First-principles data

We ran rev-vdW-DF2//r2SCAN+rVV10 on Ti(NMe2)4 adsorbed on bare bixbyite Y2O3(111) (molecularly adsorbed at 0.52 per nm²) (remark: not checked against measurements) and found that its E_ads (negative for stable adsorption) is -2.23 eV.
We ran r2SCAN+rVV10 on Sn(NEtMe)4 adsorbed on α-cristobalite SiO2(101) with 4.9 single silanols per nm² (coverage 0.61 per nm², intact) (remark: this method missed its lab check) and found that its E_ads (negative for stable adsorption) is -1.51 eV.
When AlMe2Cl adsorbed on bare hexagonal La2O3(0001) (molecularly adsorbed at 0.83 per nm²) is calculated with r2SCAN+rVV10 (remark: not checked against measurements; counts from the monomer, though the vapour can be largely dimers), the E_ads (negative for stable adsorption) is -2.87 eV.
We ran rev-vdW-DF2 on the CH3C(CH3)O adsorbate on (021)-oriented C49 TiSi2 terminated by its Si plane (lattice constants a < c < b) (remark: this method missed its lab check; the surface itself rearranges) and found that its adsorption energy (negative values indicate binding) is -1.50 eV and its formation energy referenced to gas-phase CH4, H2O and H2 is 1.36 eV.